Ga7Hg4InO16 [R-3m, #166] by HSE → calculated E_gap with SO coupling 2.01 eV
SrLa4AcGa5HfO18 [P3] by HSE → calculated E_gap with SO coupling 5.54 eV